Compound & Symmetry & Case & Functional & Work function [eV] \\
\hline
orthorhombic MoGe$_2$ & - & (010)-oriented surface, 3.5 Å thick film & DFT-PBE & 4.44 \\
ruthenium zinc silicide (Ru$_2$ZnSi) & P4/mmm, No. 123 & (110)-oriented surface, 4.1 Å thick film & DFT-PBEsol & 4.78 \\